When In$_{4}$Sb$_{3}$P [#215] is calculated with PBEsol, the bulk modulus is 47 GPa.